DFT results

crystal	symmetry	system	theory	conduction band minimum below the vacuum level [eV]
IrSbTe	Pca2$_1$	(100) slab, 6.4 Å thick layer	r²SCAN	4.44